First-principles data

Q: What does HISS give for an O dangling bond (backed by one Si) with added H near the interface of amorphous SiO2 on monolayer MoS2 (2.4 Å deep in a-SiO2, measured from interface 2) (remark: one site in one model; shallow levels aren't counted; a lower structure may be missing)?
A: The stable charge state across the band gap of monolayer MoS2 is 0.00 e.